First-principles data

Q: What does r2SCAN meta-GGA give for Pt4ScSr2Zn3 (P-4m2)?
A: The C_abs/V of a small sphere in water (400–700 nm) is 22 μm²/μm³ and the C_abs/V of a small sphere in water (700–1350 nm) is 5.4 μm²/μm³.

Q: What does r2SCAN meta-GGA give for GeLiRh2 (Fm-3m)?
A: The ω_p is 6.33 eV, the RMS Fermi velocity is 8.76 ×10⁵ m/s and the resistivity–mean free path product (ρλ) is 10.9 ×10⁻¹⁶ Ω m².